With transition-state theory on optB88-vdW//r²SCAN+rVV10, we obtain for the reaction Mo(NMe2)4 → Mo(NMe2)3* + NMe2* (Mo(NMe2)4 = tetrakis(dimethylamido)molybdenum) on a-HfO₂ with a surface OH coverage of 6.7 per nm² (1.19 nm² cell, gas at 10 Pa) (remark: r2SCAN+rVV10 missed its lab check on sticking probabilities; a lower path may exist; a spin crossing wasn't calculated; a structure isn't fully relaxed; crowded by its periodic images; one patch of a glass that a learned potential made; other bonds change too; the path was followed in a higher electronic state; the product can fall back, so it assumes a further step that takes 1 s; with estimated vibrations) a log10 of the net rate per site in s⁻¹ at 150 °C, ignoring competing reactions of -16.2, a log10 of the net rate per site in s⁻¹ at 250 °C, ignoring competing reactions of -16.8, a log10 of the net rate per site in s⁻¹ at 350 °C, ignoring competing reactions of -17.2 and a log10 of the net rate per site in s⁻¹ at 450 °C, ignoring competing reactions of -17.5.